Computed values

non-crystalline InGaZnO4 formed by cooling at 270 kelvin per picosecond, O atom (bonded to 1 In, 1 Ga and 1 Zn; 3.96 Å from the defect) at interstitial H (charge -1; as a hydroxyl; nearest metals Ga at 2.5 Å, In at 2.7 Å, Zn at 3.0 Å, In at 3.4 Å and In at 3.5 Å) by HSE06 on r2SCAN geometries (remark: such values missed their lab check; a learned potential made the glass; it may ionize in a larger cell; metals trap two of the electrons, and in HSE06 such forms are almost never as stable as charge +1) -> nuclear quadrupole coupling constant C_Q of ¹⁷O 5.16 MHz